Simulation summary

When K2Ag2Au in Immm is calculated with DFT-r2SCAN, the magnetic moment is 0.00 μ_B/atom.
When RuIrSi in Pnma is calculated with DFT-HSE06, the magnetic moment is 0.00 μ_B/atom.
We ran DFT-r2SCAN on Hf2ON2 in P-3c1 and found that its magnetic moment is 0.00 μ_B/atom.
When Cu7Hg6 in I-43m is calculated with DFT-r2SCAN, the magnetic moment is 0.00 μ_B/atom.
When CaGa2Te4 in R-3m is calculated with HSE06+D3, the magnetic moment is 0.00 μ_B/atom.
We ran DFT-HSE06 on KNaCaSiS4 in P21212 and found that its magnetic moment is 0.00 μ_B/atom.
We ran DFT-r2SCAN on Cd2Se3S in P21 and found that its magnetic moment is 0.00 μ_B/atom.
When HfZnAl2 in P4/mmm is calculated with DFT-r2SCAN, the magnetic moment is 0.00 μ_B/atom.
When PrReOsSi2 in I-4m2 is calculated with DFT-r2SCAN (remark: 4f moments left out; the magnetic order is undecided), the magnetic moment is 0.06 μ_B/atom.
When LiCuAsP3 in P21 is calculated with r2SCAN+rVV10, the magnetic moment is 0.00 μ_B/atom.
When Li2FeF4 in I4/mmm is calculated with r2SCAN+U, the magnetic moment is 0.00 μ_B/atom.
We ran DFT-r2SCAN on ZrMo6S8 in P-1 and found that its magnetic moment is 0.00 μ_B/atom.